First-principles data

Within r2SCAN+rVV10, La2SnTe (C2/c) is found to have a formation energy from the elements of -1.4 eV atom⁻¹. Ga4O9Sb2 (Pbam) was studied in HSE06 hybrid DFT, where its calculated band gap equals 4.0 eV. The (111) surface of Ta6Co16Ge7 (Fm-3m) was studied in r2SCAN meta-GGA, where its γ_surf equals 2.3 J/m2. Within AMSET without the carriers' screening of phonons (r2SCAN's bands fitted to HSE06's, with spin-orbit coupling), Se3Sn2 (Pnma) is found to have a relative contribution of polar optical phonons to electron scattering in the pure crystal at 600 K of 92 %, an n-type power factor anisotropy at 600 K (AMSET, best-axis peak over worst-axis value at the same doping) of 2.5, an n-type PF_max at 600 K (AMSET, best axis) of 32.7 μW/(cm K²), an electrical conductivity at an electron concentration of 10¹⁹ cm⁻³ and 600 K (AMSET) of 37 S/cm and an AMSET-calculated mobility at 600 K for an electron concentration of 10¹⁹ cm⁻³ of 23 cm² V⁻¹ s⁻¹. Within r2SCAN meta-GGA, RaGa2O4 (P63) is found to have a calculated density of 6.22 g/cc, an energy above the lowest-energy combination of other phases of -14 meV atom⁻¹ and a cohesion energy of 5.05 eV atom⁻¹. The (001) surface of In2SiO5 (I41/amd) was studied in r2SCAN meta-GGA, where its γ_surf equals 1.1 J/m2. Within Boltzmann equation in r2SCAN+U, tetragonal spinel Cr2CuO4 is found to have a relative contribution of phonon coherences to the lattice thermal conductivity at 300 K (BTE, r2SCAN+U) of 7.34 % and a mean relative phonon linewidth at 300 K (BTE, r2SCAN+U) of 2.49 %. AgCuIn10S16 (P-4m2) was studied in r2SCAN meta-GGA, where its phononic thermal conductivity κph parallel to the crystallographic a axis at 300 K from the BTE at the r2SCAN level equals 2.53 W/m-K, its lattice contribution to the thermal conductivity along b at 300 K (Boltzmann transport, r2SCAN meta-GGA) equals 2.53 W/m-K, its κL,c(300 K) from DFT (r2SCAN) + phonon BTE equals 2.47 W/m-K, its mean free path above which phonons carry half of the heat at 300 K (Boltzmann transport, r²SCAN) equals 86.3 nm, its isotope-pure κph at T = 300 K, averaged over directions (BTE, r2SCAN) equals 2.51 W/m-K and its fractional four-phonon contribution to the inverse lifetime of heat-carrying phonons at 300 K from Boltzmann transport theory at the r2SCAN level equals 7.6 %.